La2CuSbS6 in P2_1/c, #14 / DFT (r2SCAN) / elastic stiffness constant C46: 5.3 GPa
Ru(CO)6(BF4)2 in I4/m, #87 / r²SCAN+rVV10 / elastic stiffness constant C11: 34.3 GPa / elastic stiffness constant C12: 4.4 GPa / elastic stiffness constant C13: 13.7 GPa / elastic stiffness constant C33: 33.8 GPa / elastic stiffness constant C44: 13.1 GPa / elastic stiffness constant C66: 8.9 GPa
Y2Fe5B4 in Fmmm, #69 / DFT (r2SCAN) / elastic stiffness constant C44: 123 GPa / elastic stiffness constant C55: 116 GPa / elastic stiffness constant C66: 59.8 GPa
La3As2Se in P-3m1, #164 / r²SCAN+rVV10 / elastic stiffness constant C11: 128 GPa / elastic stiffness constant C12: 38.5 GPa / elastic stiffness constant C13: 53.4 GPa / elastic stiffness constant C33: 109 GPa / elastic stiffness constant C44: 59.1 GPa / elastic stiffness constant C14: 21.7 GPa
La(SH)S in P2_1/m, #11 / DFT (r2SCAN) (remark: elastically unstable) / elastic stiffness constant C11: 87.1 GPa / elastic stiffness constant C12: 31.6 GPa / elastic stiffness constant C13: 35.9 GPa / elastic stiffness constant C22: 65.5 GPa / elastic stiffness constant C23: 26.2 GPa / elastic stiffness constant C33: 73.4 GPa
K2CaP2O7 in P2_1/c, #14 / DFT (r2SCAN) / elastic stiffness constant C11: 107 GPa / elastic stiffness constant C12: 30.0 GPa / elastic stiffness constant C13: 30.4 GPa / elastic stiffness constant C22: 90.5 GPa / elastic stiffness constant C23: 19.7 GPa / elastic stiffness constant C33: 83.3 GPa
C6H10Ag2I2N2S2 in P-1 / r²SCAN+rVV10 / elastic stiffness constant C44: 7.7 GPa / elastic stiffness constant C55: 8.0 GPa / elastic stiffness constant C66: 7.4 GPa / elastic stiffness constant C14: 0.9 GPa / elastic stiffness constant C15: 0.5 GPa / elastic stiffness constant C16: -3.0 GPa
Sn5Se4 in P2_1/c, #14 / r²SCAN+rVV10 / elastic stiffness constant C46: 4.7 GPa
C24H38Br2NiO2P2 in P-1, #2 / r²SCAN+rVV10 / elastic stiffness constant C45: -0.9 GPa / elastic stiffness constant C46: -0.3 GPa / elastic stiffness constant C56: 1.1 GPa
AgMgSe2 in P4/mmm, #123 / DFT (r2SCAN) / elastic stiffness constant C11: 121 GPa / elastic stiffness constant C12: 58.9 GPa / elastic stiffness constant C13: 38.8 GPa / elastic stiffness constant C33: 142 GPa / elastic stiffness constant C44: 25.7 GPa / elastic stiffness constant C66: 44.0 GPa
Ca2BiScO6 in P2_1/c, #14 / DFT (r2SCAN) / elastic stiffness constant C46: -0.2 GPa
YRh2B2 in I4/mmm, #139 / DFT (r2SCAN) / elastic stiffness constant C11: 323 GPa / elastic stiffness constant C12: 140 GPa / elastic stiffness constant C13: 51.8 GPa / elastic stiffness constant C33: 148 GPa / elastic stiffness constant C44: 82.3 GPa / elastic stiffness constant C66: 179 GPa
PdTi5S10 in P-1 / DFT (r2SCAN) / elastic stiffness constant C24: 6.6 GPa / elastic stiffness constant C25: -2.0 GPa / elastic stiffness constant C26: -3.4 GPa / elastic stiffness constant C34: 29.6 GPa / elastic stiffness constant C35: 6.7 GPa / elastic stiffness constant C36: -2.0 GPa
CaIn4Sn in Cmcm, #63 / DFT (r2SCAN) / elastic stiffness constant C44: 2.7 GPa / elastic stiffness constant C55: 11.1 GPa / elastic stiffness constant C66: 14.4 GPa
K3TcO2(CN)4 in P-1 / DFT (r2SCAN) / elastic stiffness constant C44: 9.7 GPa / elastic stiffness constant C55: 9.1 GPa / elastic stiffness constant C66: 6.9 GPa / elastic stiffness constant C14: -1.5 GPa / elastic stiffness constant C15: 2.8 GPa / elastic stiffness constant C16: 3.0 GPa
C14H15NO2S in P-1 / r²SCAN+rVV10 / elastic stiffness constant C44: 5.4 GPa / elastic stiffness constant C55: 8.8 GPa / elastic stiffness constant C66: 5.4 GPa / elastic stiffness constant C14: 1.8 GPa / elastic stiffness constant C15: 4.3 GPa / elastic stiffness constant C16: 2.3 GPa
Li3DySb2 in P-3m1 / DFT (r2SCAN) / elastic stiffness constant C11: 105 GPa / elastic stiffness constant C12: 19.6 GPa / elastic stiffness constant C13: 20.5 GPa / elastic stiffness constant C33: 94.3 GPa / elastic stiffness constant C44: 38.1 GPa / elastic stiffness constant C14: -16.5 GPa
C20H28Ag2N4O10S2 in P-1 / r²SCAN+rVV10 / elastic stiffness constant C24: 3.3 GPa / elastic stiffness constant C25: 2.2 GPa / elastic stiffness constant C26: -3.7 GPa / elastic stiffness constant C34: -1.1 GPa / elastic stiffness constant C35: 2.0 GPa / elastic stiffness constant C36: -1.9 GPa
CaY3Pt4 in Pm, #6 / DFT (r2SCAN) / elastic stiffness constant C44: 46.1 GPa / elastic stiffness constant C55: 33.7 GPa / elastic stiffness constant C66: 48.7 GPa / elastic stiffness constant C15: 0.8 GPa / elastic stiffness constant C25: 4.5 GPa / elastic stiffness constant C35: 0.6 GPa
Ca6Ag2In in Immm, #71 / DFT (r2SCAN) / elastic stiffness constant C44: 18.7 GPa / elastic stiffness constant C55: 17.5 GPa / elastic stiffness constant C66: 17.1 GPa
Sr2Ir3O8 in C2/m / DFT (r2SCAN) / elastic stiffness constant C11: 156 GPa / elastic stiffness constant C12: 76.3 GPa / elastic stiffness constant C13: 93.5 GPa / elastic stiffness constant C22: 253 GPa / elastic stiffness constant C23: 120 GPa / elastic stiffness constant C33: 223 GPa
La2RhCu in P2_1/m, #11 / DFT (r2SCAN) / elastic stiffness constant C46: 5.0 GPa
Y4PtTeSe2 in P2/m, #10 / r²SCAN+rVV10 / elastic stiffness constant C46: 19.8 GPa
CaZn(SO4)2 in C2/m, #12 / DFT (r2SCAN) / elastic stiffness constant C11: 94.2 GPa / elastic stiffness constant C12: 37.9 GPa / elastic stiffness constant C13: 29.2 GPa / elastic stiffness constant C22: 164 GPa / elastic stiffness constant C23: 60.3 GPa / elastic stiffness constant C33: 102 GPa
Ti2TeS2 in P21/m / DFT (r2SCAN) / elastic stiffness constant C46: 6.6 GPa
Mg2Pt3Al in Cmmm / DFT (r2SCAN) / elastic stiffness constant C11: 246 GPa / elastic stiffness constant C12: 116 GPa / elastic stiffness constant C13: 116 GPa / elastic stiffness constant C22: 245 GPa / elastic stiffness constant C23: 114 GPa / elastic stiffness constant C33: 216 GPa
Ca5Sb2 in C2/c / r²SCAN+rVV10 / elastic stiffness constant C44: 19.1 GPa / elastic stiffness constant C55: 29.7 GPa / elastic stiffness constant C66: 9.6 GPa / elastic stiffness constant C15: 0.1 GPa / elastic stiffness constant C25: -3.1 GPa / elastic stiffness constant C35: 3.9 GPa
Tb3CuSnSe7 in P6_3, #173 / DFT (r2SCAN) / elastic stiffness constant C11: 99.0 GPa / elastic stiffness constant C12: 38.8 GPa / elastic stiffness constant C13: 41.1 GPa / elastic stiffness constant C33: 63.6 GPa / elastic stiffness constant C44: 26.1 GPa
PrAuIn in P-62m, #189 / DFT (r2SCAN) / elastic stiffness constant C11: 124 GPa / elastic stiffness constant C12: 42.1 GPa / elastic stiffness constant C13: 79.3 GPa / elastic stiffness constant C33: 99.7 GPa / elastic stiffness constant C44: 47.0 GPa
(H3O)(HF)F in P2_1/c, #14 / r²SCAN+rVV10 / elastic stiffness constant C44: 11.0 GPa / elastic stiffness constant C55: 13.0 GPa / elastic stiffness constant C66: 9.2 GPa / elastic stiffness constant C15: -2.5 GPa / elastic stiffness constant C25: -0.3 GPa / elastic stiffness constant C35: -1.8 GPa
Zr3IrPtAuZn3 in P-6, #174 / DFT (r2SCAN) / elastic stiffness constant C11: 239 GPa / elastic stiffness constant C12: 116 GPa / elastic stiffness constant C13: 126 GPa / elastic stiffness constant C33: 175 GPa / elastic stiffness constant C44: 73.2 GPa
ScMgPdAg in F-43m / DFT (r2SCAN) / elastic stiffness constant C11: 126 GPa / elastic stiffness constant C12: 80.7 GPa / elastic stiffness constant C44: 40.1 GPa